DFT results

| crystal | system | method | remark | result |
|---|---|---|---|---|
| non-crystalline In–Ga–Zn oxide with [In]:[Ga]:[Zn] = 2:1:1 | O atom (bonded to 2 In and 1 Ga; 2.99 Å from the defect) at an O vacancy (charge +2; the missing O was bonded to 1 In, 1 Ga and 2 Zn; nearest metals Zn at 1.9 Å, In at 2.4 Å, Zn at 2.8 Å, Ga at 2.8 Å and Ga at 3.6 Å) | DFT (r2SCAN) | such values missed their lab check; a learned potential made the glass; includes a lasting rearrangement of the glass | oxygen-17 quadrupolar coupling C_Q 4.39 MHz; EFG tensor asymmetry 0.25 |
| amorphous Ga$_2$O$_3$ | O atom (bonded to 3 Ga at 1.85 to 1.94 Å) (the higher in coupling of 2 such), quenched sample no. 1, free of defects | r²SCAN with semicore states | such values missed their lab check; a learned potential made the glass | oxygen-17 quadrupolar coupling C_Q 4.63 MHz |